Calculated properties

DD-RSH-CAM predicts that rhombohedral Ba₂AuP in R3̄m, no. 166 has a calculated Eg of 1.22 eV.
hybrid DFT (HSE06) predicts that tetragonal WGaAl₂ in I4/mmm, no. 139 has a formation energy from the elements of -0.04 eV atom⁻¹.